Cd4SSe2Te (space group P3m1, No. 156), -0.5% biaxial strain in the (0001) plane by DFT-r2SCAN → unit cell dimension a 4.350 Å, unit cell dimension c 14.33 Å, crystal density 5.425 g/cm3, mean nearest-neighbor separation 2.638 Å, shortest Te–X distance (X in the first shell) 2.769 Å, maximum first-shell Te–neighbour separation r_max 2.833 Å
Pb2HfTaO6 (space group P4/mmm, No. 123), +0.5% biaxial strain in the (001) plane by DFT-PBEsol → unit cell dimension a 4.099 Å, unit cell dimension c 8.121 Å, crystal density 10.58 g/cm3, mean nearest-neighbor separation 2.192 Å, shortest O–X distance (X in the first shell) 1.982 Å, maximum first-shell O–neighbour separation r_max 2.078 Å
β-indium(II) selenide, -4.5% biaxial strain in the (0001) plane by PBE+D3(BJ) → unit cell dimension a 3.852 Å, unit cell dimension c 17.22 Å, crystal density 5.818 g/cm3, mean nearest-neighbor separation 2.623 Å, shortest In–X distance (X in the first shell) 2.623 Å, maximum first-shell In–neighbour separation r_max 2.782 Å; vs experiment: unstrained InSe (hexagonal, P63/mmc): density 5.55 g/cm³; unstrained InSe (β, P63/mmc): a = 4, c = 16.62 Å (exfoliated flakes, X-ray diffraction)
GeSiO4 (space group C2/m, No. 12), at 1.5 GPa by DFT-PBEsol → unit cell dimension a 8.597 Å, cell parameter along the b axis 5.562 Å, unit cell dimension c 8.623 Å, crystal density 5.307 g/cm3, mean nearest-neighbor separation 1.805 Å, shortest O–X distance (X in the first shell) 1.761 Å